First-principles data

dissociation of SiHOC(CF3)(CHC(CF3)(O))* into hfac* and SiH* on the Rh(100) surface, hfac: hexafluoroacetylacetonate; rev-vdW-DF2; O-Si distance in the transition state (breaking bond) 1.80 Å; magnitude of the transition state's imaginary frequency (rigid slab) 72 cm-1; net Bader charge on the adsorbate in the transition state -0.26 e; zero-point correction to the forward barrier -0.01 eV